r2SCAN+rVV10 run on initially clean Cu(110) after adsorption of 1.4 Br atoms per nm², 0.72 nm² cell finished: number of cleaved back bonds in the supercell = 0.0
r2SCAN+rVV10 run on hydroxylated monoclinic HfO2(001), with 7.6 bridging OH per nm², after replacing 0.9 OH per nm² by F, 1.05 nm² cell finished: number of cleaved back bonds in the supercell = 0.0